| formula | space group | system | theory | remark | surface energy [J/m²] |
|---|---|---|---|---|---|
| Sr₅Ta₂O₁₀ | #36 | (001) facet | DFT-r2SCAN | may be polar | 1.45 |